Simulation summary

adsorbate-free Mo(110), band of the umbrella of CH3 bonded to In (one mode per cell) at the reacting site after the step InMe3 → InMe2* + Me*, slab model with a cell area of 1.1 nm² by rev-vdW-DF2 (remark: such values missed their lab check in r2SCAN+rVV10; the product may have lower forms) => ω$_{harm}$ 1128 1/cm
ZnTe (space group F-43m), F on Te's site, charge +1, F relaxed off the site, no free-carrier scattering, 1e20 defects/cm³ by r2SCAN + T-matrix and Boltzmann transport (remark: this method missed its lab check on dopants that give free carriers) => average mass-only phonon-defect scattering rate at 0.5 THz 0.060 ns⁻¹, average mass-only phonon-defect scattering rate at 1 THz 1.1 ns⁻¹, average mass-only phonon-defect scattering rate at 1.5 THz 7.8 ns⁻¹, average mass-only phonon-defect scattering rate at 2 THz 29 ns⁻¹